crystal, case, method, remark, result
"oxidation by H2O2 in water of the Si-C bond of Si(OH)2F-CH2SiH3, a molecular model of SiC or SiCO", "stepwise oxidative pathway, 1 M etchant, 3 added explicit waters", r²SCAN-D4/SMD//B3LYP-D4, this method missed its lab check; the change with temperature is unreliable, "log10 of the Eyring rate per bond in s⁻¹ (80 °C, 1 mol/L of etchant) -2.2"
"aqueous GeF3-OGe(OH)3 + HF2⁻ reaction (Ge–O cleavage, GeO2 cluster model)", "1 M etchant, 3 more waters treated explicitly, associative channel", PBE0-D3(BJ)/SMD//B3LYP-D4, this method missed its lab check; the change with temperature is unreliable, "log10 of the Eyring rate per bond in s⁻¹ (80 °C, 1 mol/L of etchant) 6.1"
reaction in water of the HF2⁻ anion with the silicon nitride model compound SiF3-N(SiH3)2 to break the Si–N bond, "1 M etchant, 4 more waters treated explicitly, associative channel", PBE0-D3(BJ)/SMD//B3LYP-D4, this method missed its lab check; the change with temperature is unreliable; ωB97M-V's Si-N barriers are far below those from measured etch rates, "log10 of the Eyring rate per bond in s⁻¹ (80 °C, 1 mol/L of etchant) 6.8"
the aqueous cleavage of the Ge-Si bond of GeH(OH)2-SiH3 (a cluster model of SiGe) by HF with H3O⁺, "3 further explicit waters, etchant at 1 mol/L, its parts already together, associative path", ωB97M-V/C-PCM//B3LYP-D4, this method missed its lab check; the change with temperature is unreliable; ωB97M-V's barriers for Ge and SiGe are far above those from measured etch rates, "log10 of the Eyring rate per bond in s⁻¹ (80 °C, 1 mol/L of preassociated etchant) -16.6"
"aqueous Si(OH)3-OSi(OH)2F + OH⁻ reaction (Si–O cleavage, SiO2 cluster model)", "1 M etchant, 3 more waters treated explicitly, associative channel", LC-ωPBE-D3(BJ)/SMD//B3LYP-D4, this method missed its lab check; the change with temperature is unreliable, "log10 of the Eyring rate per bond in s⁻¹ (80 °C, 1 mol/L of etchant) 2.7"
"breaking of the Ti-O bond in a cluster model of TiO2, Ti(OH)F2-OTi(OH)3, on reaction with HF in the aqueous phase", "3 extra explicit H2O, [etchant] = 1 M, incoming ligand coordinates to the metal first", LC-ωPBE-D3(BJ)/SMD//B3LYP-D4, "this method missed its lab check; the change with temperature is unreliable; rough, as its top isn't a saddle; the metal has fewer neighbors than in many solids, so may react far more easily than its film; the metal may hold too few waters; ωB97M-V's barriers on metals are below measured ones; forms with a further bridge, which can be much lower, were left out", "log10 of the Eyring rate per bond in s⁻¹ (80 °C, 1 mol/L of etchant) 5.4"
reaction in water of the H2PO4⁻ anion with the silicon nitride model compound Si(NH2)2F-N(SiH3)2 to break the Si–N bond, "1 M etchant, 3 more waters treated explicitly, associative channel", r²SCAN-D4/SMD//B3LYP-D4, "this method missed its lab check; the change with temperature is unreliable; probably overstates the barrier, as another protonated group would leave first; ωB97M-V's Si-N barriers are far below those from measured etch rates", "log10 of the Eyring rate per bond in s⁻¹ (80 °C, 1 mol/L of etchant) 6.5; log10 of the Eyring rate per bond in s⁻¹ (160 °C, 1 mol/L of etchant) 6.0"
aqueous-phase Si–O bond cleavage by H2O in a Si(CH3)(OH)2-OSiH3 cluster model of low-k organosilicate glass, "no explicit water beyond the model, etchant concentration 1 mol·L⁻¹, associative mechanism", ωB97M-V/C-PCM//B3LYP-D4, this method missed its lab check; the change with temperature is unreliable, "log10 of the Eyring rate per bond in s⁻¹ (80 °C, in pure water) -10.5; log10 of the Eyring rate per bond in s⁻¹ (160 °C, in pure water) -7.1"
wet-etch step in which aqueous F⁻ breaks the Ge-O bond of Ge(OH)F2-OSiH3 (cluster model for SiGe oxide), "1 M etchant, 3 more waters treated explicitly, associative channel", r²SCAN-D4/SMD//B3LYP-D4, this method missed its lab check; the change with temperature is unreliable, "log10 of the Eyring rate per bond in s⁻¹ (80 °C, 1 mol/L of etchant) 8.9"
Si–N bond rupture upon HF attack on the silicon nitride model compound Si(OH)3-NH2 in aqueous media, "1 M etchant, 4 more waters treated explicitly, associative channel", PBE0-D3(BJ)/SMD//B3LYP-D4, this method missed its lab check; the change with temperature is unreliable; ωB97M-V's Si-N barriers are far below those from measured etch rates, "log10 of the Eyring rate per bond in s⁻¹ (80 °C, 1 mol/L of etchant) 9.4"
the aqueous cleavage of the Si-Si bond of SiH2(SiH3)-SiH3 (a cluster model of silicon) by HF2⁻, "2 further explicit waters, etchant at 1 mol/L, associative path", LC-ωPBE-D3(BJ)/SMD//B3LYP-D4, this method missed its lab check; the change with temperature is unreliable, "log10 of the Eyring rate per bond in s⁻¹ (80 °C, 1 mol/L of etchant) -5.5"
the aqueous cleavage of the Ti-O bond of TiF3-OTi(OH)3 (a cluster model of TiO2) by F⁻, "3 further explicit waters, etchant at 1 mol/L, a path on which the metal first binds the new group", PBE0-D3(BJ)/SMD//B3LYP-D4, "this method missed its lab check; the change with temperature is unreliable; the metal has fewer neighbors than in many solids, so may react far more easily than its film; the metal may hold too few waters; ωB97M-V's barriers on metals are below measured ones; forms with a further bridge, which can be much lower, were left out", "log10 of the Eyring rate per bond in s⁻¹ (80 °C, 1 mol/L of etchant) 7.1"
"aqueous SiF3-OPO(OH)2 + H2O reaction (Si–O cleavage, cluster model of phosphosilicate glass)", "+3 explicit H2O, pure H2O, associative", LC-ωPBE-D3(BJ)/SMD//B3LYP-D4, this method missed its lab check; the change with temperature is unreliable, "log10 of the Eyring rate per bond in s⁻¹ (80 °C, in pure water) 8.4; log10 of the Eyring rate per bond in s⁻¹ (160 °C, in pure water) 9.3"
"HF2⁻ attack on the Si-O bond of the SiF3-OAl(OH)3⁻ cluster, a model of Al silicate, in water", "1 M etchant, 3 more waters treated explicitly, associative channel", LC-ωPBE-D3(BJ)/SMD//B3LYP-D4, "this method missed its lab check; the change with temperature is unreliable; continuum solvation is poor at so high a charge; another path, with a much lower barrier, may be taken instead; the metal has fewer neighbors than in many solids, so may react far more easily than its film; the metal may hold too few waters; forms with a further bridge, which can be much lower, were left out", "log10 of the Eyring rate per bond in s⁻¹ (80 °C, 1 mol/L of etchant) 4.9"
"aqueous SiF3-OSi(OH)3 + HF2⁻ reaction (Si–O cleavage, SiO2 cluster model)", "no explicit water beyond the model, etchant concentration 1 mol·L⁻¹, associative mechanism", ωB97M-V/C-PCM//B3LYP-D4, this method missed its lab check; the change with temperature is unreliable; with so few waters the barrier may be far off, "log10 of the Eyring rate per bond in s⁻¹ (80 °C, 1 mol/L of etchant) 3.9"
"HF-induced cleavage of the Sn-O bond in the Sn(OH)3-OZn(OH)(H2O)2 cluster model of an In, Ga, Zn or Sn oxide (e.g. IGZO or ITO), in aqueous solution", "3 extra explicit H2O, [etchant] = 1 M, incoming ligand coordinates to the metal first", ωB97M-V/C-PCM//B3LYP-D4, "this method missed its lab check; the change with temperature is unreliable; the metal has fewer neighbors than in many solids, so may react far more easily than its film; the metal may hold too few waters; ωB97M-V's barriers on metals are below measured ones; forms with a further bridge, which can be much lower, were left out", "log10 of the Eyring rate per bond in s⁻¹ (80 °C, 1 mol/L of etchant) 3.8"
"aqueous cleavage of the Si-C bond of SiF3-CH2F (a cluster model of a low-k film, as made or after a plasma) by HF", "1 M etchant, 3 more waters treated explicitly, associative channel", DLPNO-CCSD(T)/CBS//B3LYP-D4 plus ωB97M-V/SMD solvation, this method missed its lab check; the change with temperature is unreliable, "log10 of the Eyring rate per bond in s⁻¹ (80 °C, 1 mol/L of etchant) -8.7"
Ti-N bond breaking by aqueous HF etchant on surface-oxidized Ti nitride (surface cluster model TiF3-NH2), "3 extra explicit H2O, [etchant] = 1 M, incoming ligand coordinates to the metal first", PBE0-D3(BJ)/SMD//B3LYP-D4, "this method missed its lab check; the change with temperature is unreliable; the metal has fewer neighbors than in many solids, so may react far more easily than its film; the metal may hold too few waters; ωB97M-V's barriers on metals are below measured ones", "log10 of the Eyring rate per bond in s⁻¹ (80 °C, 1 mol/L of etchant) 3.8"
the aqueous cleavage of the Si-Ge bond of SiH2(GeH3)-GeH3 (a cluster model of SiGe) by OH⁻, "1 further explicit water, etchant at 1 mol/L, associative path", LC-ωPBE-D3(BJ)/SMD//B3LYP-D4, this method missed its lab check; the change with temperature is unreliable; with so few waters the barrier may be far off; ωB97M-V's barriers for Ge and SiGe are far above those from measured etch rates, "log10 of the Eyring rate per bond in s⁻¹ (80 °C, 1 mol/L of etchant) 5.1"
Hf–O bond-breaking step in the wet etching of HfO2 (modeled by the Hf(OH)3-OHf(OH)3 cluster) by aqueous HO2⁻ with retention of the etchant's O–O bond, "3 extra explicit H2O, [etchant] = 1 M, incoming ligand coordinates to the metal first", ωB97M-V/C-PCM//B3LYP-D4, "this method missed its lab check; the change with temperature is unreliable; the metal has fewer neighbors than in many solids, so may react far more easily than its film; the metal may hold too few waters; ωB97M-V's barriers on metals are below measured ones; forms with a further bridge, which can be much lower, were left out", "log10 of the Eyring rate per bond in s⁻¹ (80 °C, 1 mol/L of etchant) 5.7"
HF2⁻-induced Si-O bond cleavage of the Si(CH2OH)(OH)2-OSiH3 cluster (low-k film or silane monolayer model) in aqueous solution, "1 M etchant, 3 more waters treated explicitly, associative channel", PBE0-D3(BJ)/SMD//B3LYP-D4, this method missed its lab check; the change with temperature is unreliable, "log10 of the Eyring rate per bond in s⁻¹ (80 °C, 1 mol/L of etchant) 4.5"
the aqueous cleavage of the Si-O bond of SiF3-OSiH3 (a cluster model of SiO2) by water (helped by H2PO4⁻), "3 further explicit waters, etchant at 1 mol/L, associative path", ωB97M-V/C-PCM//B3LYP-D4, this method missed its lab check; the change with temperature is unreliable; another of the molecules may react from a side branch more easily, "log10 of the Eyring rate per bond in s⁻¹ (80 °C, 1 mol/L of etchant) 5.7"
"Si-H bond of SiH2(NH2)-H, a model cluster for hydrogen-rich nitride or polysilazane, oxidized by aqueous HO2⁻", "stepwise oxidative pathway, 1 M etchant, 3 added explicit waters", ωB97M-V/C-PCM//B3LYP-D4, "this method missed its lab check; the change with temperature is unreliable; probably overstates the barrier, as another protonated group would leave first; probably too high, as this functional overestimates saddles with a long O-O bond", "log10 of the Eyring rate per bond in s⁻¹ (80 °C, 1 mol/L of etchant) 2.6"
"the aqueous oxidation of the Si-Si bond of SiH2-Si on an edge of a ten-atom cage cut from silicon and capped with H, as on a (100) face (a cluster model of silicon) by H2O2 with NH3", "3 further explicit waters, etchant at 1 mol/L, its parts already together, multistep oxidation", ωB97M-V/C-PCM//B3LYP-D4, this method missed its lab check; the change with temperature is unreliable, "log10 of the Eyring rate per bond in s⁻¹ (80 °C, 1 mol/L of preassociated etchant) -2.0"